Simulation summary

According to r2SCAN, antiperovskite InCo3N has a N(E) within ~0.4 eV of EF of 0.425 states/eV per atom, a near-EF spin polarization of -54.83 % and a largest on-site spin moment of 1.120 μB. At the HSE06 level, a neutral Rh vacancy in Ca2IrRh3 (R-3m) (24-atom cell) (remark: doubtful: the average over energy may be far from the value at the Fermi level itself, and can even change the other way) shows a N(E) within ~0.4 eV of EF of 0.476 states/eV per atom.